Computed values

r²SCAN predicts that the (011) surface of Ba2InGaO5 (Imma) (ending in half a plane of In over O, from the bulk band edges) has an IP of 3.90 eV. r2SCAN+U+rVV10 predicts that the (20-1) surface of α-CoC2O4·2H2O (terminated by 2 H over O and CoC2O4, from the bulk band edges) has an IP of 4.93 eV. r²SCAN gives the (12-1) surface of MnAl2Se2S2 (C2) (ending in MnAl2Se2S2 over MnAl2Se2S2, from the bulk band edges) an IP of 6.62 eV. HSE predicts that the (001) surface of CaAgF3 (Pnma) (terminated by 2 F over F, from the bulk band edges) has an IP of 7.25 eV. r2SCAN+rVV10 predicts that the (130) surface of ZrSe3 (Cmcm) (ending in Se over Se (out of ZrSe), Zr (out of ZrSe), Se and Se, from the bulk band edges) has an IP of 5.33 eV. r²SCAN predicts that the (001) surface of orthorhombic perovskite ScAlO3 (terminated by 2 O over O, from the bulk band edges) has an IP of 6.94 eV. r²SCAN gives the (110) surface of thortveitite-type In2Ge2O7 (C2/m) (ending in 2 O over In, from the bulk band edges) an IP of 7.98 eV. HSE gives the (100) surface of HP2-SiS2 (P21/c) (terminated by half a layer of Si over 0.5 S (out of 2 S), 1.5 S (out of 2 S), half a layer of Si and S, from the bulk band edges) an IP of 7.05 eV. HSE predicts that the (001) surface of CuInGeSe4 (I-4) (ending in 2 Se over CuIn, from the bulk band edges) has an IP of 5.91 eV. r²SCAN gives the (100) surface of PbGe(PO4)2 (C2/c) (terminated by half a layer of Pb over O, from the bulk band edges) an IP of 6.23 eV. HSE gives the (001) surface of α-PbO (terminated by Pb over 2 O, from the bulk band edges) an IP of 4.46 eV. r²SCAN gives the (110) surface of Mg6Sn2Ge (Immm) (terminated by 3 Mg over Sn2Ge, from the bulk band edges) an IP of 3.22 eV. HSE predicts that the (101) surface of Ag2GaAlTe4 (I-4) (ending in Te over Ga, from the bulk band edges) has an IP of 5.56 eV. HSE gives the (001) surface of Ag2Al2Se3S (C2) (ending in Ag over Se, from the bulk band edges) an IP of 6.25 eV. HSE gives the (11-20) surface of Al2(CN2)3 (R-3c) (ending in CN4 over 2 C, from the bulk band edges) an IP of 8.24 eV. r²SCAN predicts that the (100) surface of podlesnoite (BaCa2(CO3)2F2) (terminated by CaO over 2 O, from the bulk band edges) has an IP of 5.53 eV. r2SCAN+U predicts that the (01-12) surface of AlCrF6 (R-3) (ending in F over 2 F, from the bulk band edges) has an IP of 9.77 eV. HSE gives the (100) surface of Ba2CrO5 (C2/m) (ending in O over Cr, from the bulk band edges) an IP of 6.40 eV. r²SCAN predicts that the (100) surface of Al2O3 (Pbcn) (terminated by O over Al, from the bulk band edges) has an IP of 7.07 eV. r²SCAN gives the (103) surface of Sr2Fe2OSe2F2 (I4/mmm) (terminated by Se over F, from the bulk band edges) an IP of 3.85 eV. r2SCAN+rVV10 predicts that the (001) surface of CuAu-ordered InAlAs2 (P-4m2) (ending in half a plane of In over As, from the bulk band edges) has an IP of 4.85 eV. HSE predicts that the (010) surface of BaCaCuF6 (Imma) (terminated by half a layer of F over BaCaF2, from the bulk band edges) has an IP of 8.17 eV. r2SCAN+rVV10 gives the (100) surface of C5H6N3NaO7 (P21/m) (terminated by 2 H over H2O4, from the bulk band edges) an IP of 6.15 eV. r²SCAN predicts that the (10-11) surface of 2H-CuInO2 (P63/mmc) (terminated by half a layer of In over O, from the bulk band edges) has an IP of 4.88 eV. HSE predicts that the (100) surface of GeAsSe (C2/m) (terminated by Se over As, from the bulk band edges) has an IP of 5.21 eV. HSE predicts that the (100) surface of SO3 (P21/c) (ending in 2 O over S, from the bulk band edges) has an IP of 10.59 eV. HSE gives the (110) surface of Cu2GaAlSe2S2 (C2) (ending in Cu over S, Cu, Se and Ga, from the bulk band edges) an IP of 5.91 eV. r²SCAN gives the (101) surface of yavapaiite-type BaHf(PO4)2 (terminated by O over O and 2 O, from the bulk band edges) an IP of 7.81 eV. r²SCAN gives the (11-26) surface of MgTiN2 (R-3m) (terminated by N over MgTi, from the bulk band edges) an IP of 4.63 eV. HSE gives the (001) surface of BaCu2Ge2O7 (Pnma) (terminated by 2 O over 2 Cu, from the bulk band edges) an IP of 7.02 eV. r²SCAN gives the (100) surface of ScIn(AsO4)2 (I-4m2) (terminated by 2 O over ScInAs2O4, from the bulk band edges) an IP of 8.43 eV. HSE gives the (101) surface of Ti2O(PO4)2 (P-1) (terminated by O over O, P, 2 O, OP and 2 O, from the bulk band edges) an IP of 11.49 eV.